Computed values

With SevenNet-0 (machine-learned potential), we obtain for SrPtIn (space group P-62m) a softest optical mode frequency at q = 0 (negative if unstable) of 59.56 cm⁻¹.
With PBEsol, we obtain for CuPtF6 (space group R-3) a softest optical mode frequency at q = 0 (negative if unstable) of 121.0 cm⁻¹.
With PBEsol, we obtain for La2Pt3NiIn2 (space group P3m1) a softest optical mode frequency at q = 0 (negative if unstable) of 50.93 cm⁻¹.
With rVV10, we obtain for Zr2SeTe3 (space group P-3m1) a softest optical mode frequency at q = 0 (negative if unstable) of 49.60 cm⁻¹.
Calculations on Co4PdNi (space group P-6m2) with r²SCAN yield a softest optical mode frequency at q = 0 (negative if unstable) of 72.50 cm⁻¹.
Calculations on CdHg2ZnS4 (space group P3m1) with MACE-MPA-0 (machine-learned potential) yield a softest optical mode frequency at q = 0 (negative if unstable) of 22.94 cm⁻¹.
Calculations on ScZrTiAl (space group P4/nmm) with PBEsol yield a softest optical mode frequency at q = 0 (negative if unstable) of 122.6 cm⁻¹.
With EAM (force field), we obtain for NiAu4 (space group I4/m) a softest optical mode frequency at q = 0 (negative if unstable) of 69.20 cm⁻¹.
Calculations on CaZrO3 (space group R3c) with rigid-ion Morse (force field) yield a softest optical mode frequency at q = 0 (negative if unstable) of 158.1 cm⁻¹.
Calculations on BaPdAlSi2 (space group I-4m2) with PBEsol yield a softest optical mode frequency at q = 0 (negative if unstable) of 69.97 cm⁻¹.
With PBEsol, we obtain for Al2NP (space group R3m) a softest optical mode frequency at q = 0 (negative if unstable) of 148.0 cm⁻¹.
Calculations on Hf3Cu (space group P4/mmm) with PET-OMat-S (machine-learned potential) yield a softest optical mode frequency at q = 0 (negative if unstable) of 88.06 cm⁻¹.
With Stillinger-Weber (force field), we obtain for Zn4STe3 (space group I-42m) a softest optical mode frequency at q = 0 (negative if unstable) of 94.83 cm⁻¹.
Calculations on Ca5ZnPb3 (space group P63/mcm) with PBEsol yield a softest optical mode frequency at q = 0 (negative if unstable) of -44.87 cm⁻¹.
Calculations on Ga2AlN2P (space group Imm2) with PBEsol yield a softest optical mode frequency at q = 0 (negative if unstable) of 148.9 cm⁻¹.
With SevenNet-l3i5 (machine-learned potential), we obtain for BiGaTeO6 (space group P312) a softest optical mode frequency at q = 0 (negative if unstable) of 95.09 cm⁻¹.
With PBEsol, we obtain for Sc5Pd4Zn (space group P4/mmm) a softest optical mode frequency at q = 0 (negative if unstable) of 53.37 cm⁻¹.
Calculations on Mg2La3In (space group P4/mmm) with PBEsol yield a softest optical mode frequency at q = 0 (negative if unstable) of 53.31 cm⁻¹.
Calculations on Ti4Mo3 (space group C2/m) with EAM (force field) yield a softest optical mode frequency at q = 0 (negative if unstable) of 139.4 cm⁻¹.
With PBEsol, we obtain for GaAl2As3 (space group Pmn21) a softest optical mode frequency at q = 0 (negative if unstable) of 58.51 cm⁻¹.
With SevenNet-l3i5 (machine-learned potential), we obtain for Li3OsO4 (space group C2/m) (remark: not the ground state) a softest optical mode frequency at q = 0 (negative if unstable) of 116.0 cm⁻¹.
With rVV10, we obtain for Hf2TaSe6 (space group R-3) a softest optical mode frequency at q = 0 (negative if unstable) of 54.38 cm⁻¹.
Calculations on Co2Pt2Ni7 (space group C2/m) with PET-OMat-S (machine-learned potential) yield a softest optical mode frequency at q = 0 (negative if unstable) of 88.42 cm⁻¹.
Calculations on Sc3Hf2N4 (space group C2/m) with PBEsol yield a softest optical mode frequency at q = 0 (negative if unstable) of 131.7 cm⁻¹.
With PBEsol, we obtain for TiTaMo2 (space group P4mm) a softest optical mode frequency at q = 0 (negative if unstable) of 121.5 cm⁻¹.
Calculations on MgCdSSe (space group Cm) with PBEsol yield a softest optical mode frequency at q = 0 (negative if unstable) of 41.18 cm⁻¹.
With MACE-MPA-0 (machine-learned potential), we obtain for Y2Hf2Ir3 (space group R-3m) a softest optical mode frequency at q = 0 (negative if unstable) of 77.70 cm⁻¹.
With PET-OMAD-S (machine-learned potential), we obtain for SnGe4S4Te (space group R3m) a softest optical mode frequency at q = 0 (negative if unstable) of 39.03 cm⁻¹.
Calculations on IrRhCoCu (space group P3m1) with r²SCAN yield a softest optical mode frequency at q = 0 (negative if unstable) of 80.06 cm⁻¹.
Calculations on La2Cu2Ga (space group P4/mbm) with SevenNet-l3i5 (machine-learned potential) yield a softest optical mode frequency at q = 0 (negative if unstable) of 39.18 cm⁻¹.
Calculations on YZr4N4 (space group I4/m) with PET-OMAD-S (machine-learned potential) yield a softest optical mode frequency at q = 0 (negative if unstable) of 187.0 cm⁻¹.
Calculations on BaBi2O6 (space group P-31m) with MACE-MPA-0 (machine-learned potential) yield a softest optical mode frequency at q = 0 (negative if unstable) of 72.96 cm⁻¹.